DFT results

compound & symmetry & theory & remark & orientationally averaged effective hole mass (harmonic average) [m_e] \\
\hline
MgAgAsO4 & Cmcm & LDA & doubtful & 2.446 \\